ωB97M-V without VV10//ωB97X-D3(BJ) predicts that gaseous Co(C2Me2)(CO)(NO) (name: (2-butyne)(carbonyl)(nitrosyl)cobalt) (remark: spin-contaminated) has a dipole moment of 3.02 D.

ωB97M-V without VV10//ωB97X-D3(BJ) predicts that gaseous tBuNH2 (name: tert-butylamine) has a dipole moment of 1.22 D and a mean static electronic polarizability of 9.33 Å³.

ωB97X-D3(BJ) gives gaseous Ru(Si(OH)3)Cp a dipole moment of 1.32 D.

ωB97M-V without VV10//ωB97X-D3(BJ) gives gaseous Al(tBu)Cl2 (name: (tert-butyl)dichloroaluminium) a dipole moment of 2.14 D.

scalar-relativistic r2SCAN predicts that a pair of neutral C and Ga atoms in vacuum (lowest electronic state found, positive if the Ga end is positive) has a dipole moment (0.125 Å apart) of -0.91 D, a dipole moment (0.15 Å apart) of -0.65 D, a dipole moment (0.2 Å apart) of 0.11 D, a dipole moment (0.25 Å apart) of 1.01 D, a dipole moment (0.3 Å apart) of 1.97 D and a dipole moment (0.35 Å apart) of 2.67 D.

rev-vdW-DF2 gives gaseous Ga2(tBu)4(C2H6NO)2 (C2H6NO has SMILES CN(C)[O-]) (from the crystal with space group P-1, 2 formula units per primitive cell) a dipole moment of 1.91 D, a mean Ga-O bond length of 1.996 Å, a mean Ga-C bond length of 2.044 Å and a mean Ga-N bond length of 2.160 Å.

ωB97X-D3(BJ) predicts that gaseous AlH(CH3O)(CH3) has a dipole moment of 0.31 D.

scalar-relativistic r2SCAN gives an isolated pair of neutral La and Lu atoms (lowest electronic state found, positive if the Lu end is positive) a dipole moment (1.5 Å apart) of -1.44 D, a dipole moment (1.6 Å apart) of -1.35 D, a dipole moment (1.8 Å apart) of -1.36 D, a dipole moment (2 Å apart) of -1.06 D, a dipole moment (2.2 Å apart) of -2.27 D and a dipole moment (2.4 Å apart) of -3.76 D.